Calculations on monoclinic Zr6N5 (space group C2/m) with r2SCAN yield a shear modulus of 124 GPa and a Young's modulus of 315 GPa.

Calculations on MgScCrS4 (space group Imma) with r2SCAN yield a shear modulus of 31 GPa and a Young's modulus of 82 GPa.

Calculations on tetragonal CdCs2GeTe4 (space group I-42m) with r²SCAN+rVV10 yield a shear modulus of 10 GPa and a Young's modulus of 26 GPa.

Calculations on TaNbZn4Ga2 (space group P4/mmm) with r2SCAN yield a shear modulus of 90 GPa and a Young's modulus of 224 GPa.

With r2SCAN, we obtain for Ba4Bi2Cd2O10(O2) (space group P1) a shear modulus of 38 GPa and a Young's modulus of 100 GPa.

With r²SCAN+D4, we obtain for orthorhombic Ag5Pt2H4 (space group Cmmm) a shear modulus of 13 GPa and a Young's modulus of 36 GPa.

With r2SCAN, we obtain for Mn2FeH5 (space group P4/nmm) a shear modulus of 52 GPa and a Young's modulus of 130 GPa.

With r²SCAN+rVV10, we obtain for monoclinic Te4S (space group C2) a shear modulus of 14 GPa and a Young's modulus of 34 GPa.

Calculations on rhombohedral Tc6MoC (space group R-3) with r2SCAN yield a shear modulus of 124 GPa and a Young's modulus of 328 GPa.

Calculations on rhombohedral Co2NiCaO6 (space group R-3) with r²SCAN+rVV10 yield a shear modulus of 71 GPa and a Young's modulus of 181 GPa.

Calculations on tetragonal Tl2ZnHgLa2Sr2 (space group P-4m2) with r2SCAN yield a shear modulus of 23 GPa and a Young's modulus of 59 GPa.

Calculations on orthorhombic aluminum tetraoxycarbide (space group Cmc2_1) with r2SCAN yield a shear modulus of 73 GPa and a Young's modulus of 186 GPa.

With r2SCAN, we obtain for Ge2SbAs3 (space group Pbam) a shear modulus of 14 GPa and a Young's modulus of 35 GPa.

Calculations on fcc iridium (space group Fm-3m) with r2SCAN yield a shear modulus of 240 GPa and a Young's modulus of 594 GPa. In the lab, it shows a shear modulus of 208 GPa (293 K) and a Young's modulus of 517 GPa (polycrystal, annealed).

Calculations on tetragonal InLiP2 (space group P-42_1m) with r²SCAN+rVV10 yield a shear modulus of 25 GPa and a Young's modulus of 62 GPa.

With PBEsol, we obtain for cubic NbSc3N4 (space group Pm-3m) a shear modulus of 185 GPa and a Young's modulus of 445 GPa.